First-principles data

When PbAuF5 (C2/c) is calculated with hybrid DFT (HSE06), the assured valence-band Fermi surface complexity factor N_v*K* from HSE06 is 2.1, the assured HSE06 hole DOS effective mass is 3.38 m₀, the HSE06 conduction-band complexity factor is 1.8, the smallest principal electron effective mass (HSE06) is 0.78 m₀, the HSE06 conduction-band effective mass in the heavy-mass direction is 10.4 m₀ and the minimum vertical separation between the two lowest conduction bands near the CBM (HSE06) is 0.50 eV.